{"compound": "a free-standing (010) film of 6 cation layers cut from monoclinic (P21/c) Hf0.5Zr0.5O2", "system": "Hf and Zr in alternate planes, with 2 × (O replaced by NH) on each face per 27 Å² cell", "method": "PBEsol on r2SCAN+rVV10 geometries", "remark": "not checked against measurements", "surface energy γ (mean of both faces, relative to the crystal and free NH3 and H2O at 0 K) [J/m^2]": 2.55, "energy with respect to the bulk monoclinic (P21/c) phase and isolated NH3 and H2O molecules at 0 K [meV per cation]": 704.8, "reaction energy ΔE per replacement of O with NH on the pristine film, consuming NH3 and releasing H2O (negative if favourable) [eV]": 0.957}
{"compound": "boron-doped wurtzite AlN (4.17% of cation sites)", "system": "(0001) thin film under 0% biaxial strain, one quasirandom Al46B2N48 supercell", "method": "DFT (LDA)", "remark": "the same calculation in r2SCAN+rVV10 missed its lab check", "thickness coupling coefficient kt² [%]": 7.5}